Within PET-OMAD-S (machine-learned potential), intermetallic Y<sub>8</sub>Al (space group I4/mmm) (remark: without LO-TO splitting) is found to have a highest Γ-point phonon frequency of 190 1/cm.